With HSE06@PBE, we obtain for a sheet of Ge2PBr an electron affinity (EA) of 4.1 eV. With GGA-PBEsol, we obtain for a sheet of SnSSe an electron affinity (EA) of 5.4 eV. With PBE0@PBE, we obtain for a two-dimensional structure of platinum ditelluride (PtTe2) an electron affinity (EA) of 3.7 eV. Calculations on a sheet of Sb4Se3Te3 with GGA-PBE (remark: doubtful) yield an electron affinity (EA) of 4.4 eV. With PBEsol+SOC, we obtain for a two-dimensional structure of tellurium dioxide (TeO2) an electron affinity (EA) of 3.7 eV. Calculations on a sheet of HfZrSe4 (+3% biaxial strain in its plane) with optB88-vdW yield an electron affinity (EA) of 5.3 eV. With GGA-PBE, we obtain for a two-dimensional structure of gallium selenide (GaSe) an electron affinity (EA) of 4.0 eV. Calculations on a two-dimensional structure of HfSn2S5Se (isotropic in-plane strain of -0.75%) with GGA-PBEsol (remark: doubtful) yield an electron affinity (EA) of 5.6 eV. Calculations on a two-dimensional structure of HfSSe with GGA-PBE yield an electron affinity (EA) of 5.0 eV. Calculations on a two-dimensional structure of tungsten ditelluride (WTe2) (uniaxial strain εyy = +0.8%, y in-plane and ⊥ shortest lattice vector) with PW91 yield an electron affinity (EA) of 3.8 eV. With GGA-PBE, we obtain for a sheet of Bi4TeSe5 (remark: doubtful) an electron affinity (EA) of 5.0 eV. With GGA-PBE, we obtain for a two-dimensional structure of ordered W0.5Mo0.5O3 (isotropic in-plane strain of +4.5%) (remark: doubtful) an electron affinity (EA) of 7.0 eV. With GGA-PBEsol, we obtain for a two-dimensional structure of tellurium monoiodide (TeI) (isotropic in-plane strain of -1.5%) an electron affinity (EA) of 4.6 eV. With HSE, we obtain for a two-dimensional structure of ZrSnS2Se2 (isotropic in-plane strain of +3%) an electron affinity (EA) of 5.6 eV. With DFT-LDA, we obtain for a two-dimensional structure of HfPtS2Se2 (isotropic in-plane strain of +1.6%) (remark: doubtful) an electron affinity (EA) of 5.5 eV. With GGA-PBEsol, we obtain for a two-dimensional structure of GeCrTe3 an electron affinity (EA) of 4.7 eV. With r²SCAN, we obtain for a two-dimensional structure of GaGe2SbS5 (remark: doubtful) an electron affinity (EA) of 4.4 eV. With HSE, we obtain for a two-dimensional structure of lead(II) oxide (PbO) an electron affinity (EA) of 1.8 eV. With rev-vdW-DF2, we obtain for a two-dimensional structure of ordered AlTe0.5Se0.5 (remark: doubtful) an electron affinity (EA) of 4.0 eV. Calculations on a sheet of InS with r²SCAN yield an electron affinity (EA) of 4.5 eV. With AM05, we obtain for a sheet of MoS2 an electron affinity (EA) of 4.0 eV. Calculations on a sheet of YInTe2Cl2 (+1.2% biaxial strain in its plane) with GGA-PBEsol (remark: doubtful) yield an electron affinity (EA) of 4.0 eV. Calculations on a two-dimensional structure of ordered Ga0.5Al0.5Te (isotropic in-plane strain of +0.8%) with PBE+D3(BJ) (remark: doubtful) yield an electron affinity (EA) of 3.6 eV. Calculations on a two-dimensional structure of SnMgO2 with HSE06@PBE (remark: doubtful) yield an electron affinity (EA) of 1.1 eV.